Calculated properties

Sc$_3$SbSe$_2$ (Immm) (at 0.5 GPa) was studied in r2SCAN, where its mean atomic volume equals 22 Å3/atom.
Within r2SCAN, RhCu3Al4 (P4/mmm) is found to have a mean atomic volume of 13 Å3/atom.
CsISO2 (Cm) was studied in HSE06, where its mean atomic volume equals 29 Å3/atom.
Within LDA, Zr$_2$TiSe$_3$Te$_3$ (P3m1) is found to have a mean atomic volume of 25 Å3/atom.